Simulation summary

Calculations on Ir₃Co in I4/mmm, No. 139 (+2% uniaxial strain along [001], other dimensions held) with GGA-PBEsol yield a uniaxial stress, positive in tension of 10.61 GPa. Calculations on CdZnSnO4 in Pmma (-3% uniaxial strain along [001], other dimensions held) with r²SCAN yield a uniaxial stress, positive in tension of -6.423 GPa. Calculations on C₇H₆ClNO₄S in P1̄, No. 2 (-1.5% uniaxial strain along [001]) with r²SCAN+D3(BJ) yield a uniaxial stress, positive in tension of -0.188 GPa. With r²SCAN, we obtain for YbNi2Ge2 in I4/mmm (+3% uniaxial strain along [001]) a uniaxial stress, positive in tension of 2.997 GPa. Calculations on NpNi₂Ge₂ in P4/mmm, No. 123 (+1% uniaxial strain along [001]) with GGA-PBEsol (remark: doubtful) yield a uniaxial stress, positive in tension of 1.030 GPa. Calculations on In₂Cu₃SnSb₃ in Cm, No. 8 (+1.5% uniaxial strain along [010]) with GGA-PBEsol yield a uniaxial stress, positive in tension of 0.398 GPa. Calculations on Pd₆NiBi in P4/mmm, No. 123 (+2% uniaxial strain along [001]) with GGA-PBEsol yield a uniaxial stress, positive in tension of 1.181 GPa. Calculations on HTT La₂NiO₄ (+4.5% uniaxial strain along [001], other dimensions held) with GGA-PBEsol (remark: not the ground state; doubtful) yield a uniaxial stress, positive in tension of 9.530 GPa. With HSE06, we obtain for C₂₄H₅₆BiI₉N₄ in P1̄, No. 2 (+3% uniaxial strain along [010], other dimensions held) (remark: doubtful: the cell may not be fully relaxed) a uniaxial stress, positive in tension of 0.088 GPa. With GGA-PBEsol, we obtain for MgInSnSb in P4mm (-1.5% uniaxial strain along [001]) a uniaxial stress, positive in tension of -0.492 GPa. With PET-MAD-S 1.6+D3(BJ) (machine-learned potential), we obtain for C10H18Br2N4S2Sn in P-1 (-2.4% uniaxial strain along [010]) a uniaxial stress, positive in tension of -0.618 GPa. With SevenNet-l3i5 (machine-learned potential), we obtain for Co₂PtPd in P4/mmm, No. 123 (-0.5% uniaxial strain along [001]) a uniaxial stress, positive in tension of -0.876 GPa. Calculations on Zr3InN in Pm-3m (-3% uniaxial strain along [001], other dimensions held) with r²SCAN yield a uniaxial stress, positive in tension of -5.059 GPa.